GGA-PBEsol gives HgSe2Te2Zn3 (R3m, no. 160) (+1% strain applied along the [1-100] axis) a frequency of the lowest Γ-point optical mode (negative values denote imaginary frequencies) of 19.86 1/cm.
r²SCAN gives Sc2GaAl2N5 (I-4m2) (on the lattice of In2GaAl2N5) a frequency of the lowest Γ-point optical mode (negative values denote imaginary frequencies) of 103.8 1/cm, an average ε∞ of 5.501, a static refractive index n(0) averaged over directions of 2.345 and a refractive index difference ne − no of 0.031.
SG4 gives ordered PbSe0.5Te0.5 (P-3m1, no. 164) a frequency of the lowest Γ-point optical mode (negative values denote imaginary frequencies) of 21.83 1/cm.
GGA-PBEsol gives RbSbSn (R3m, no. 160) a frequency of the lowest Γ-point optical mode (negative values denote imaginary frequencies) of 58.27 1/cm.
r²SCAN predicts that beta′-molybdic oxide ((001)-plane biaxial strain: +2%, cell clamped out of plane) has a frequency of the lowest Γ-point optical mode (negative values denote imaginary frequencies) of -91.45 1/cm, an average ε∞ of 5.277 and a static refractive index n(0) averaged over directions of 2.297. Experiment gives unstrained MoO3 (Pnma) an electronic permittivity of 5.31 and a refractive index of 2.3.
HSE predicts that CuSb3Ta2 (P-4m2, no. 115) (constrained to the CuZr2Sb3 lattice) has a frequency of the lowest Γ-point optical mode (negative values denote imaginary frequencies) of 77.13 1/cm.
GGA-PBEsol gives HfPd5 (Cmmm, no. 65) a frequency of the lowest Γ-point optical mode (negative values denote imaginary frequencies) of 115.4 1/cm.
HSE gives AsNaO5Zr (C2/c, no. 15) a frequency of the lowest Γ-point optical mode (negative values denote imaginary frequencies) of 54.04 1/cm.
GGA-PBEsol predicts that FeLaSi3 (I4mm, no. 107) has a frequency of the lowest Γ-point optical mode (negative values denote imaginary frequencies) of 150.7 1/cm.
MACE-MPA-0 (machine-learned potential) gives Z-phase CrNTa (P4/nmm, no. 129) (-1.5% biaxial strain parallel to (001)) a frequency of the lowest Γ-point optical mode (negative values denote imaginary frequencies) of 82.02 1/cm.
BEEF-vdW gives CuAu-ordered CuInS2 (P-4m2) a frequency of the lowest Γ-point optical mode (negative values denote imaginary frequencies) of 63.80 1/cm.
PET-OMat-S (machine-learned potential) gives InScSe2 (P63/mmc, no. 194) (-1% biaxial strain parallel to (0001)) a frequency of the lowest Γ-point optical mode (negative values denote imaginary frequencies) of 35.74 1/cm.
GGA-PBEsol gives RaSr2Se3 (P-3m1) (+2% biaxial strain in the (11-20) plane, other dimensions held) a frequency of the lowest Γ-point optical mode (negative values denote imaginary frequencies) of 52.75 1/cm, an average ε∞ of 5.349 and a static refractive index n(0) averaged over directions of 2.313.
optB88-vdW gives sulfurous dichloride (SOCl2) (P21/m, no. 11) (remark: doubtful: it relaxed to a cell whose proportions differ from the given one's by over 8%) a frequency of the lowest Γ-point optical mode (negative values denote imaginary frequencies) of 61.79 1/cm.
HSE predicts that Sn4SiGe3 (R3m) has a frequency of the lowest Γ-point optical mode (negative values denote imaginary frequencies) of 34.42 1/cm.
r²SCAN+D3(BJ) predicts that ClH2HgN (Pmma, no. 51) (+1% strain applied along the [010] axis) has a frequency of the lowest Γ-point optical mode (negative values denote imaginary frequencies) of 44.82 1/cm.